First-principles data

crystal  symmetry  case  method  remark  result
CHfSiTa  R3m  -  GGA-PBEsol  -  N(E) within ~0.2 eV of EF 0.564 states/eV per atom; mean magnitude of the group velocity on the Fermi surface 4.405 10⁵ m/s
Cs2AgIrCl6  Fm-3m  -  HSE06 hybrid DFT  -  average volume per atom 27.3 Å³ per atom
Sc2Ni9Ga  P4/mmm  +1.2% biaxial strain in the (001) plane  DFT-LDA  doubtful  average volume per atom 11.4 Å³ per atom
CrV2WN4  P-6m2  +3% uniaxial strain along [0001]  SOGGA  -  average volume per atom 8.8 Å³ per atom
Ge3STe2  Cm  -  GGA-PBEsol  -  compression modulus 44 GPa
Pt4NiAg  P4/mmm  no spin  AM05  doubtful: it includes the strain energy of another functional's geometry  total energy minus that of the run with ferromagnetic starting moments 9.94 meV per Ni atom
C8H7AsO2  P21  -  DFT-LDA  doubtful: it includes the strain energy of another functional's geometry  formation energy from the elements -0.11 eV atom⁻¹
L12 ZrIr3  Pm-3m  -  HSE03  -  N(E) within ~0.2 eV of EF 0.483 states/eV per atom; mean magnitude of the group velocity on the Fermi surface 6.545 10⁵ m/s
Al4Co2Pt  Imm2  -  r2SCAN+rVV10  doubtful: it includes the strain energy of another functional's geometry  formation energy from the elements -0.35 eV atom⁻¹
AlLiPdSc  I-4m2  -  BEEF-vdW  -  compression modulus 88 GPa
OTi6  P-31c  -  GGA-PBEsol  -  N(E) within ~0.4 eV of EF 0.836 states/eV per atom
Co4Ir2MoTa  Amm2  -  mBEEF  -  formation energy from the elements -0.25 eV atom⁻¹
CSi5  R32  (0001)-plane biaxial strain: +1%, cell clamped out of plane  HSE06 hybrid DFT  -  theoretical energy gap 0.78 eV
Br6CaSi  R-3  -  HSE06 hybrid DFT  -  average volume per atom 29.3 Å³ per atom
F3HLi4  Pm-3m  +1.5% axial strain along [111] at fixed cross-section  HSE06+BSE  -  Eb (lowest direct exciton) 1.660 eV; E_opt (first bright exciton) 6.871 eV; RI at 589 nm (incl. excitons) 1.597
Co5NiCu4  P3m1  -  GGA-PBEsol  -  N(E) within ~0.2 eV of EF 0.921 states/eV per atom; spin polarization near EF -61.77 %; max. atomic spin moment ms 1.653 μ_B